Calculated properties

Sr4Mg4GaSiSn2 (Pm) by r2SCAN+rVV10 (remark: doubtful) -> energy of mixing from Sr2Mg2SiSn and Sr2Mg2GaSn in the P21/m structure -1.845 meV/atom